{"formula": "2H-tungsten disulfide", "sg": "P6₃/mmc", "case": "Cl dopant on a S site complexed with the S vacancy, 2H polytype, at the measured lattice, charge -1, atom: W with 4 S at 2.37 to 2.39 Å and 1 Cl at 2.43 Å, 2.4 Å from the defect", "xc": "r2SCAN ΔSCF", "remark": "such values missed their lab check, which had only other elements", "W 4f core-level shift relative to the perfect crystal [eV]": -1.09, "initial-state contribution to the W 4f core-level shift relative to the perfect crystal [eV]": -0.95, "final-state contribution to the W 4f core-level shift relative to the perfect crystal [eV]": -0.14}
{"formula": "2H-tungsten diselenide", "case": "Cl dopant on a Se site complexed with a Cl dopant on a Se site, 2H polytype, at the measured lattice, charge 0, atom: W with 2 Cl at 2.52 to 2.53 Å, 4 Se at 2.55 Å and 2 W at 2.92 Å, 2.5 Å from the defect", "xc": "HSE06 ΔSCF on r2SCAN geometries", "remark": "such values missed their lab check, which had only other elements", "W 4f core-level shift relative to the perfect crystal [eV]": 0.31}